Task: estimate the SevenNet-l3i5+D3(BJ) (machine-learned potential) result for the (100) surface of MgCdZnO3 (P21/m) (5.5 Å film).
Answer: surface energy per unit area 1.9 J m-2